DFT results

Task: estimate the r2SCAN result for YBiO3(100) in Pnma (top layer 2 O, then O).
Answer: E − E_VBM of occupied surface states 0.24 eV, E_CBM − ESS (lowest unoccupied surface state) 0.43 eV and isotropic part of the surface stress tensor (positive for tension) 1.0 N/m

Task: estimate the r2SCAN result for B2CS(102) in I-42d (top layer B, then B2C2S2).
Answer: E − E_VBM of occupied surface states 0.76 eV, E_CBM − ESS (lowest unoccupied surface state) 0.62 eV and isotropic part of the surface stress tensor (positive for tension) 0.3 N/m